First-principles data

compound & symmetry & case & method & remark & surface formation energy [J/m2] \\
\hline
Sc3Pt2Ga3 & P-62m & (10-10) surface, 12.2 Å film & HSE12 & doubtful: it includes the strain energy of another functional's geometry & 1.69 \\
tetrataenite (FeNi) & - & (110) surface, 10.5 Å film & LDA & doubtful: it includes the strain energy of another functional's geometry & 3.04 \\
Ba3MgAg2 (110) & P4/mmm & 5.7 Å film & SevenNet-l3i5 (machine-learned potential) & - & 0.20 \\
Pb2HgF6 & Immm & (110) surface, 10.0 Å film & r²SCAN & - & 0.24 \\
Cs2Tl3Cl5 (100) & C2/m & 6.7 Å film & r2SCAN+SOC & doubtful: it includes the strain energy of another functional's geometry & 0.19 \\
Mg2Au2Ag3 & C2/m & (100) surface, 8.8 Å film & PET-OMAD-S (machine-learned potential) & - & 1.21 \\
TiTaC (11-20) & P3m1 & 7.6 Å film & GGA-PBEsol & - & 3.24 \\
Mg5In6Ga (001) & Immm & 13.5 Å film & r²SCAN & - & 0.63 \\
Pt4Sn (100) & I4/m & 9.4 Å film & vdW-DF2 & doubtful: it includes the strain energy of another functional's geometry & 0.71 \\
CoSn2 (101) & I4/mcm & 6.1 Å film & MACE-MPA-0 (machine-learned potential) & - & 0.80 \\
ordered Sr0.7Ca0.3 (100) & P-1 & 11.1 Å film & PET-MAD-S 1.6 (machine-learned potential) & - & 0.46 \\
BaAuNiSn2 & P4/nmm & (100) surface, 4.7 Å film & r2SCAN+rVV10 & - & 0.84 \\
SrLaCuSe3 (010) & P2_1/m & 10.3 Å film & SG4 & doubtful: it includes the strain energy of another functional's geometry & 0.72 \\
C54 TiGe2 & Fddd & (110) surface, 6.5 Å film & PET-MAD-S 1.6 (machine-learned potential) & - & 1.33 \\
Ru4Ni & Immm & (010) surface, 7.4 Å film & GGA-PBEsol & - & 3.26 \\
Mg2CdZn2Se5 (100) & Imm2 & 8.2 Å film & HISS & doubtful: it includes the strain energy of another functional's geometry & 0.43 \\
Mg2Rh3In (110) & P4/mmm & 8.9 Å film & PET-MAD-S 1.6 (machine-learned potential) & - & 1.69 \\
ScAg2Zn & Cmcm & (001) surface, 9.2 Å film & LDA & doubtful: it includes the strain energy of another functional's geometry & 1.62 \\
ScIn2AlN4 (100) & I-4 & 9.6 Å film & r²SCAN & - & 2.98 \\
MgRhCoSi (110) & F-43m & 8.2 Å film & r2SCAN+rVV10 & doubtful: it includes the strain energy of another functional's geometry & 1.86 \\
Rb2CrCl4 (100) & I4/mmm & 7.4 Å film & HSE & doubtful: it includes the strain energy of another functional's geometry & 0.14 \\
orthorhombic CaTiO3 (001) & Pnma & 10.7 Å film & GGA-PBEsol & - & 1.05 \\
PdNi2Sn4 (001) & C2/m & 15.2 Å film & SG4 & doubtful: it includes the strain energy of another functional's geometry & 1.20 \\
Hf5CoZn4 (110) & P4/mmm & 4.6 Å film & LDA & doubtful: it includes the strain energy of another functional's geometry & 2.32 \\
Ti3Ru (110) & P4/mmm & 4.3 Å film & WC & doubtful: it includes the strain energy of another functional's geometry & 2.19 \\
BaTeS3 (001) & Pnma & 11.0 Å film & PET-MAD-S 1.6 (machine-learned potential) & - & 0.31 \\
Co3NiCu2 (11-20) & P-6m2 & 3.7 Å film & HSE & doubtful: it includes the strain energy of another functional's geometry & 1.51 \\
NiAg2Al5 (11-20) & R3m & 5.7 Å film & PET-OMat-S (machine-learned potential) & doubtful: the cells may differ in a second way, such as a distortion that only some of them made, so their differences needn't come from the stated change & 0.92 \\
RuAsTe & P21/c & (001) surface, 14.7 Å film & PET-MAD-S 1.6 (machine-learned potential) & - & 1.05 \\
Ba2PtNi (11-20) & R3m & 4.3 Å film & GGA-PBEsol & - & 0.70 \\
ordered InP0.5Sb0.5 (010) & Cm & 4.4 Å film & HSE & - & 0.39 \\
Sr2CuGaO3S & P4/nmm & (100) surface, 9.6 Å film & MACE-MPA-0+D3(BJ) (machine-learned potential) & - & 1.14 \\